Formula, System, Functional, Remark, Result
clean (110) facet of W, "reaction MoO2Cl2 → MoOCl2* + O* at a full inhibitor layer of butanethiol (bound by BuSH → C4H9S* + ½ H2; 6.1 per nm²), supercell area 1.48 nm², p_gas = 10 Pa", transition-state theory on rev-vdW-DF2//r2SCAN+rVV10, "not checked against measurements; from a constrained structure, not a true saddle; the adsorbed precursor is ionized, so this holds only at about one per cell; the inhibitors move aside, over an unknown barrier; the top may be a constrained point on the way into the layer; with estimated vibrations", log10 of the rate constant of the reaction from the adsorbed state in s⁻¹ (400 °C) -10.8
amorphous Al2O3 surface with an OH density of 7.2 nm⁻², "reaction O-H* + GaCl3 → O-GaCl2* + HCl at a full inhibitor layer of aniline (bound by aniline + OH* → C6H6N* + H2O; 4.5 per nm²), supercell area 1.11 nm², p_gas = 10 Pa", transition-state theory on optB88-vdW//r2SCAN+rVV10, "not checked against measurements; from a constrained structure, not a true saddle; one patch of a glass that a learned potential made; the slab has a lower form; the top may be a constrained point on the way into the layer; with estimated vibrations", log10 of the rate constant of the reaction from the adsorbed state in s⁻¹ (250 °C) -2.6; log10 of the reverse rate constant in s⁻¹ (250 °C) 2.2; log10 of the reaction probability per collision (250 °C) -16.4
clean (111) facet of Cu, "reaction Co(CO)3(NO) → Co(CO)3* + NO* at a full inhibitor layer of aniline (bound by aniline → C6H6N* + ½ H2; 5.4 per nm²), supercell area 1.48 nm², p_gas = 10 Pa", transition-state theory on optB88-vdW//r2SCAN+rVV10, "not checked against measurements; a structure isn't fully relaxed; a surface atom is drawn up, over an unknown barrier; from a constrained structure, not a true saddle; with estimated vibrations", log10 of the rate constant of the reaction from the adsorbed state in s⁻¹ (250 °C) -39.6
amorphous SiO2 with 4.1 OH per nm², "reaction O-[C3H9Si]* + Cu(hfac)2 → O-Cu(hfac)* + [C3H9Si]hfac (Cu(hfac)2 = bis(hexafluoroacetylacetonato)copper) at a full inhibitor layer of (dimethylamino)trimethylsilane (bound by SiMe3(NMe2) + H* → SiC3H9* + C2H7N; 2.8 per nm²), less one molecule per cell,, 1.45 nm² cell, gas at 10 Pa", transition-state theory on optB88-vdW//r2SCAN+rVV10, "not checked against measurements; from a constrained structure, not a true saddle; one patch of a glass that a learned potential made; the slab has a lower form; with estimated vibrations", log10 of the rate constant of the reaction from the adsorbed state in s⁻¹ (250 °C) -8.9
clean (110) facet of Mo, "reaction Al(iBu)3 → C12H26Al* + H* (by C-H scission; Al(iBu)3 = triisobutylaluminium) at a full inhibitor layer of aniline (bound by aniline → C6H6N* + ½ H2; 2.6 per nm²), supercell area 1.54 nm², p_gas = 10 Pa", transition-state theory on optB88-vdW//r2SCAN+rVV10, "not checked against measurements; from a constrained structure, not a true saddle; with estimated vibrations", log10 of the rate constant of the reaction from the adsorbed state in s⁻¹ (250 °C) -18.6
amorphous WO3 with 4.1 OH per nm² (a model of tungsten's native oxide), "reaction [C2H3O2]* + MoCl5 → Cl* + [C2H3O2]MoCl4 at a full inhibitor layer of acetic acid (bound by AcOH + OH* → C2H3O2* + H2O; 3.4 per nm²), 1.46 nm² cell, gas at 10 Pa", transition-state theory on HSE06-D3(BJ)//r2SCAN+rVV10, "not checked against measurements; from a constrained structure, not a true saddle; one patch of a glass that a learned potential made; with estimated vibrations", log10 of the rate constant of the reaction from the adsorbed state in s⁻¹ (400 °C) -2.2
amorphous HfO2 surface with an OH density of 6.7 nm⁻², "reaction GaCl3 → GaCl2* + Cl* at a full inhibitor layer of aniline (bound by aniline + OH* → C6H6N* + H2O; 4.2 per nm²), less one molecule per cell,, supercell area 1.19 nm², p_gas = 10 Pa", transition-state theory on rev-vdW-DF2//r2SCAN+rVV10, not checked against measurements; one patch of a glass that a learned potential made; with estimated vibrations, log10 of the rate constant of the reaction from the adsorbed state in s⁻¹ (250 °C) 6.3
clean TiN(100), "reaction Ru(acac)2(CO)2 → C12H13O6Ru* + H* (by C-H scission, with the H going to the surface's N; Ru(acac)2(CO)2 = bis(acetylacetonato)dicarbonylruthenium) at a full inhibitor layer of aniline (bound by aniline → C6H6N* + ½ H2; 4.5 per nm²), less one molecule per cell,, supercell area 1.78 nm², p_gas = 10 Pa", transition-state theory on rev-vdW-DF2//r2SCAN+rVV10, not checked against measurements; an unconfirmed saddle; with estimated vibrations, log10 of the rate constant of the reaction from the adsorbed state in s⁻¹ (250 °C) -7.1
a-Si3N4 with 4.3 NH2/nm² and 4.3 NH/nm², "reaction [C7H5O2]* + Hf(NMe2)4 → NMe2* + [C7H5O2]Hf(NMe2)3 (Hf(NMe2)4 = tetrakis(dimethylamido)hafnium) at a full inhibitor layer of benzoic acid (bound by PhCOOH + NH2* → C7H5O2* + NH3; 4.3 per nm²), less one molecule per cell,, supercell area 1.16 nm², p_gas = 10 Pa", transition-state theory on optB88-vdW//r2SCAN+rVV10, "not checked against measurements; from a constrained structure, not a true saddle; its edge-sharing tetrahedra may be unusually reactive; one patch of a glass that a learned potential made; the slab has a lower form; with estimated vibrations", log10 of the rate constant of the reaction from the adsorbed state in s⁻¹ (250 °C) -34.6
wurtzite CoO(0001) with 5.7 bridging OH per nm² (a model of cobalt's native oxide), "reaction MoO2Cl2 → MoO2Cl* + Cl* at a full inhibitor layer of butanethiol (bound by BuSH + OH* → C4H9S* + H2O; 5.7 per nm²), less one molecule per cell,, 1.40 nm² cell, gas at 10 Pa", transition-state theory on HSE06-D3(BJ)//r2SCAN+rVV10, "not checked against measurements; from a constrained structure, not a true saddle; the top may be a constrained point on the way into the layer; with estimated vibrations", log10 of the rate constant of the reaction from the adsorbed state in s⁻¹ (400 °C) 7.4
"amorphous MoO3 with 4.1 OH per nm² (a model of molybdenum's native oxide), carrying the product of O-H* + Ru(EtCp)(dmpd) → O-Ru(EtCp)* + Hdmpd", "reaction Ru(EtCp)* + H2 → RuH* + EtCpH, supercell area 1.46 nm², p_gas = 10 Pa", transition-state theory on rev-vdW-DF2//r2SCAN+rVV10, "not checked against measurements; from a constrained structure, not a true saddle; one patch of a glass that a learned potential made; the precursor's own reaction is doubtful; with estimated vibrations", log10 of the rate constant of the reaction from the adsorbed state in s⁻¹ (250 °C) 1.1
clean (0001) facet of Ru, "reaction [C3H4F3S]* + Ru(tmm)(CO)3 → [C3H4F3S]Ru(tmm)(CO)2* + CO (Ru(tmm)(CO)3 = tricarbonyl(trimethylenemethane)ruthenium) at a full inhibitor layer of CF3C2H4SH (bound by CF3C2H4SH → C3H4SF3* + ½ H2; 5.7 per nm²), supercell area 1.57 nm², p_gas = 10 Pa", transition-state theory on r2SCAN+rVV10, "not checked against measurements; from a constrained structure, not a true saddle; its electronic state is in doubt; with estimated vibrations", log10 of the rate constant of the reaction from the adsorbed state in s⁻¹ (250 °C) -77.0
"(NH2 + H)/Si(100)-(2×1) (1 NH2 and 1 H per dimer, all NH2 on the same side of the row)", "reaction N-H* + MoO2Cl2 → N-MoOCl2(OH)*, supercell area 1.18 nm², p_gas = 10 Pa", transition-state theory on optB88-vdW//r2SCAN+rVV10, r2SCAN+rVV10 missed its lab check on sticking probabilities; a spin crossing wasn't calculated; other bonds change too; the saddle may be that of another motion, log10 of the rate constant of the reaction from the adsorbed state in s⁻¹ (250 °C) 8.1
bare c-TaN(100) (distorted), "reaction [C6H6N]* + Hf(NMe2)4 → NMe2* + [C6H6N]Hf(NMe2)3* (Hf(NMe2)4 = tetrakis(dimethylamido)hafnium) at a full inhibitor layer of aniline (bound by aniline → C6H6N* + ½ H2; 3.9 per nm²), less one molecule per cell,, supercell area 1.54 nm², p_gas = 10 Pa", transition-state theory on rev-vdW-DF2//r2SCAN+rVV10, "not checked against measurements; an upper limit; from a constrained structure, not a true saddle; its electronic state is in doubt; the ideal slab's distortion is peculiar to this cell; the true top may be higher; with estimated vibrations", log10 of the rate constant of the reaction from the adsorbed state in s⁻¹ (250 °C) -20.4
Si0.5Ge0.5(100)-(2×1):H (1 H per dimer atom), "reaction Ge-H* + MoCl5 → Ge-Cl* + MoHCl4, supercell area 1.22 nm², p_gas = 10 Pa", transition-state theory on rev-vdW-DF2//r2SCAN+rVV10, this method missed its lab check on sticking probabilities; one random arrangement of the alloy; with estimated vibrations, log10 of the rate constant of the reaction from the adsorbed state in s⁻¹ (250 °C) 6.5